formula	symmetry	case	theory	remark	surface energy per unit area [J/m2]
MgY2BaO5	Immm, #71	(1 1 0) surface	r2SCAN	-	1.1
GaThSbO6	P312	(2-1-12) surface	r2SCAN	-	1.3
Bi3Ca7O2	Cmmm, #65	(0 1 0) surface	r2SCAN+rVV10	-	0.3
TiY8N6	R-3, #148	(2-1-13) surface	r2SCAN	-	1.1
lithium aluminum disulfide	Pna21, #33	(0 1 1) surface	r2SCAN	-	0.7
melilite-type ZnSr2Ge2OS6	-	(2 1 1) surface	r2SCAN+rVV10	-	0.7
SnZnLi2Te4	I-42m, #121	(1 1 6) surface	r2SCAN+rVV10	-	0.5
InCu2S3	Cc, #9	(1 1 0) surface	r2SCAN	-	0.6
Ge5Te6	C2/m, #12	(1 3 1) surface	r2SCAN+D4	-	0.3
Al7Ag4Ca3	C2/m, #12	(0 0 1) surface	r2SCAN	-	1.0
ZnCu2SiSe2S2	C2, #5	(1 0 0) surface	r2SCAN+rVV10	may be polar	1.3
SnZnAsP	Cc, #9	(2 2 -1) surface	r2SCAN+rVV10	-	1.0